interstitial O near the interface of SiO2 on 4H-SiC(11-20) (1.4 Å into the 4H-SiC from interface 1, bonded to 2 Si at charge +2, bonded to 3 Si at charge -2) was studied in TASK (remark: one site in one model; includes a wider rearrangement of the stack; the defect moves or rebonds away from this site; the same calculation in HSE06 missed its lab check), where its effective correlation energy U_eff at charge state -1 equals -0.43 eV.